First-principles data

## single Au adatom on Ni(111) with both in-plane lattice constants reduced by 1.5%
RPBE results
d_min(adatom–Ni) at the saddle point of the lowest-energy hopping path: 2.51 Å
transition-state height above the clean surface's topmost atom, for the lowest-barrier hop: 2.13 Å
Bader charge at the transition state of the lowest-barrier hop: -0.25 e
magnitude of the adatom's Hirshfeld spin moment at the transition state of the lowest-barrier hop: 0.06 Bohr magnetons